r²SCAN+rVV10 run on a-SiO₂ surface with an areal OH density of 4.1 × 10¹⁴ cm⁻², reaction O-H* + SiMe(OMe)3 → O-SiMe(OMe)2* + MeOH (first ligand exchange), 1.45 nm² cell (remark: one patch of a glass that a learned potential made) finished: TS bond length of the new H-O bond = 1.09 Å, TS bond length of the new Si-O bond = 2.07 Å, TS bond length of the scissile O-H bond = 1.35 Å, TS bond length of the scissile Si-O bond = 1.77 Å, lower limit on ν_i of the TS imaginary mode = 423 cm^-1